{"formula": "Cu₂CdGeSeS₃", "sg": "Cm, #8", "xc": "r2SCAN", "D_calc [g cm⁻³]": 4.92, "E_compound − E_competing phases [meV atom⁻¹]": 14, "atomization energy per atom [eV/atom]": 3.51}